DFT results

CuLiAuPSe4 (No. 82) | MGGAC | computed electronic band gap 1.29 eV